Calculated properties

| Crystal | Symmetry | Case | Method | Remark | Result |
|---|---|---|---|---|---|
| Rh | Fm-3m | (111) cleavage through a layer of substitutional Te on Rh sites, Γ_Te = 4.0 nm⁻² (1 per 4 primitive 2D cells), cell charge q = 0, cleaved between atomic planes spaced by 2.19 Å | DFT-r2SCAN | - | unrelaxed E$_{sep}$ (opening δ = 0.25 Å) 0.331 J/m2; unrelaxed E$_{sep}$ (opening δ = 0.45 Å) 0.820 J/m2; unrelaxed E$_{sep}$ (opening δ = 0.65 Å) 1.322 J/m2; unrelaxed E$_{sep}$ (opening δ = 0.9 Å) 1.871 J/m2; unrelaxed E$_{sep}$ (opening δ = 1.4 Å) 2.629 J/m2; unrelaxed E$_{sep}$ (opening δ = 2.2 Å) 3.164 J/m2 |
| Y | P63/mmc | cleavage on the (11-20) plane, cut between atomic planes 1.84 Å apart | DFT-r2SCAN | a lower, probably false magnetic state was set aside | unrelaxed E$_{sep}$ (opening δ = 0.15 Å) 0.027 J/m2; unrelaxed E$_{sep}$ (opening δ = 0.3 Å) 0.100 J/m2; unrelaxed E$_{sep}$ (opening δ = 0.45 Å) 0.204 J/m2; unrelaxed E$_{sep}$ (opening δ = 0.6 Å) 0.327 J/m2; unrelaxed E$_{sep}$ (opening δ = 0.8 Å) 0.507 J/m2; unrelaxed E$_{sep}$ (opening δ = 0.9 Å) 0.599 J/m2 |